DFT results

At the PBEsol level, CMn2 [P-3m1] shows an elastic constant C12 of 125.9 GPa, an elastic constant C13 of 122.5 GPa, an elastic constant C33 of 315.1 GPa, an elastic constant C44 of 70.04 GPa, a maximum local spin moment of 1.742 Bohr magnetons and a ν (Hill average) of 0.300.
At the PBEsol level, Ti2FeIr [P4/mmm] shows an elastic constant C12 of 130.9 GPa, an elastic constant C13 of 170.6 GPa, an elastic constant C33 of 316.5 GPa, an elastic constant C44 of 79.66 GPa, a maximum local spin moment of 0.930 Bohr magnetons and a magnetocrystalline anisotropy K per atom (K > 0 for an easy axis) of 0.057 meV atom⁻¹.